[HISS] alpha-quartz SiO2 (P3221), Fe on Si's site, net spin 4 μB at charge 0 and 5 μB at charge -1, in a metastable form at charge -1: generalised configuration coordinate offset ΔQ between the 0 and -1 charge states = 2.99 amu^½ Å, largest single-atom relaxation between charge states 0 and -1 = 0.30 Å
[hybrid DFT (HSE06)] m-HfO₂, substitutional Au on the Hf site, spin state with total moment 1 μB for defect charge -4 and 0 μB for defect charge -5 (remark: it has rearranged away from the named sites; one charge is never the lowest (negative U); an unsure charge correction): generalised configuration coordinate offset ΔQ between the -4 and -5 charge states = 4.92 amu^½ Å, largest single-atom relaxation between charge states -4 and -5 = 0.33 Å